Calculated properties

We ran DD-PBE0 on HSE06 geometries on titanium-site cobalt ($\mathrm{Co_{Ti}}$) in tetragonal SrTiO$_3$ in I4/mcm (charge +1, spin 1, about C1 symmetry, nucleus: Ti with 6 O at 1.84 to 2.11 Å, 3.96 Å from the atom with the most spin) (remark: not checked against measurements; a lower, rearranged state exists; some of the distortion may be the host's own) and found that its C$_Q$(⁴⁷Ti) is 15.4 MHz. When titanium-site osmium ($\mathrm{Os_{Ti}}$) in rutile (TiO$_2$) (charge +1, spin 3/2, about D2h symmetry, nucleus: Ti with 6 O at 1.93 to 2.00 Å, 3.59 Å from the atom with the most spin, mean of 4 alike) is calculated with PBEsol on HSE06 geometries (remark: not checked against measurements), the C$_Q$(⁴⁷Ti) is -16.9 MHz.